## Mn4ZnGaC2 [P-6m2], neutral V_Ga, 32-atom cell, from the pure elements
HSE06 results
remark: doubtful: it includes the strain energy of another functional's geometry
formation energy: 1.66 eV

## Sr5Pd2Sn [Fmmm], neutral Sn_i, 32-atom cell, from the pure elements
r²SCAN+D3(BJ)-ATM results
remark: doubtful: a label or description may not fit the structure that was computed
formation energy: -0.49 eV

## Nb5B2As [Fmmm], neutral B interstitial, 32-atom cell, from the pure elements
r²SCAN+SOC results
formation energy: 2.41 eV

## SrCaMnO4 [I4mm], neutral Ca-on-Mn antisite, 28-atom cell, from the pure elements
TM results
remark: doubtful: it includes the strain energy of another functional's geometry
formation energy: 3.78 eV

## LaBiO2Te [I4mm], neutral Bi_La, 25-atom cell, from the pure elements
r²SCAN+rVV10 results
formation energy: 5.71 eV

## Nb6O [C2/m], neutral V_Nb (site 1 of 2), 28-atom cell, Nb-rich
r2SCAN results
formation energy: 3.29 eV

## ordered Sn0.8Ge0.2Te [C2/m], neutral O_i, 30-atom cell, from the pure elements
N12 results
remark: doubtful: it includes the strain energy of another functional's geometry
formation energy: -1.24 eV

## Ge8SSe3Te4 [Pm], neutral Te vacancy (site 1 of 4), 32-atom cell, from the pure elements
HSE06 results
remark: doubtful: it includes the strain energy of another functional's geometry
formation energy: 1.67 eV

## Ba2Pt4Ga3Sb [C222], neutral Ga-on-Ba antisite, 30-atom cell, from the pure elements
rMS-RPBEl results
remark: doubtful: it includes the strain energy of another functional's geometry
formation energy: 2.99 eV

## MgScPd4Sn2 [R-3m], neutral V_Sn, 32-atom cell, from the pure elements
HSE06 results
remark: doubtful: it includes the strain energy of another functional's geometry
formation energy: 2.46 eV

## BaZnCr2O8 [R-3], neutral Ba-on-Zn antisite, 48-atom cell, from the pure elements
r2SCAN results
formation energy: -2.64 eV

## Pb4Sn4Se3Te5 [Cm], neutral Se_Te (site 1 of 4), 32-atom cell, from the pure elements
GAM results
remark: doubtful: it includes the strain energy of another functional's geometry
formation energy: -0.52 eV

## ordered In0.375Ga0.625N [Pm], neutral N_i, 32-atom cell, from the pure elements
r2SCAN results
formation energy: 3.71 eV

## MnFe6Ga [P-6m2], neutral He interstitial, 24-atom cell, from the pure elements
OFR2 results
remark: doubtful: it includes the strain energy of another functional's geometry
formation energy: 4.72 eV

## NaZnSeH [R-3m], neutral Se vacancy, 32-atom cell, from the pure elements
HSE06 results
remark: doubtful: it includes the strain energy of another functional's geometry
formation energy: 3.83 eV

## ScZrIrAg [F-43m], neutral Ag vacancy, 32-atom cell, from the pure elements
PBEsol results
formation energy: 0.35 eV

## Ba2Pd4ZnIn3 [C222], neutral V_Ba, 30-atom cell, from the pure elements
r2SCAN results
formation energy: 2.95 eV

## TaWRu6 [P4/mmm], neutral W_Ru (next to 8 Ru, 2 Ta and 2 W), 32-atom cell, from the pure elements
PET-OMat-S (machine-learned potential) results
formation energy: 0.53 eV

## elpasolite Cs2NaInBr6, neutral O_i, 30-atom cell, from the pure elements
mBEEF results
remark: doubtful: it includes the strain energy of another functional's geometry
formation energy: 0.34 eV

## Cd2ZnS2Se [P3m1], neutral F_i, 24-atom cell, from the pure elements
r2SCAN results
formation energy: -1.94 eV

## RuBr3 [P63/mcm], neutral Br interstitial, 24-atom cell, Ru-rich
r²SCAN+rVV10 results
formation energy: 2.23 eV

## YNiAl4 [P21/m], neutral V_Ni, 24-atom cell, from the pure elements
PBEsol results
formation energy: 2.04 eV

## CdZn2S3 [Cm], neutral V_Cd (site 1 of 2), 36-atom cell, from the pure elements
r2SCAN results
formation energy: 4.17 eV

## SrLaTeSe [R3m], neutral Se_Te, 28-atom cell, from the pure elements
PET-OMat-S (machine-learned potential) results
formation energy: -0.61 eV

## Ti3WCo2 [P4/mmm], neutral V_Co, 24-atom cell, from the pure elements
HSE06 results
remark: doubtful: it includes the strain energy of another functional's geometry
formation energy: 1.31 eV

## Pt4Cu2Al9 [P3m1], neutral V_Pt (site 3 of 4), 45-atom cell, from the pure elements
HSE06 results
remark: doubtful: it includes the strain energy of another functional's geometry
formation energy: 3.52 eV

## ScNb2Rh9 [P4/mmm], neutral Nb_Sc, 48-atom cell, from the pure elements
r2SCAN results
formation energy: 0.15 eV

## BaRh2B2 [I4/mmm], neutral V_Ba, 25-atom cell, from the pure elements
HSE06 results
remark: doubtful: it includes the strain energy of another functional's geometry
formation energy: 2.65 eV

## Sc3GeN2 [P63/mmc], neutral V_Sc (3-fold site), 36-atom cell, from the pure elements
LDA results
remark: doubtful: it includes the strain energy of another functional's geometry
formation energy: 4.66 eV

## TiTaGe [P31m], neutral V_Ta, 27-atom cell, from the pure elements
AM05 results
remark: doubtful: it includes the strain energy of another functional's geometry
formation energy: 2.39 eV

## Ir3Cu [C2/m], neutral Ir vacancy (next to 3 Cu and 9 Ir), 36-atom cell, Ir-rich
PBEsol results
formation energy: 2.23 eV

## LaZrGe [P4/nmm], neutral La interstitial, 24-atom cell, from the pure elements
HSE06 results
remark: doubtful: it includes the strain energy of another functional's geometry
formation energy: 1.88 eV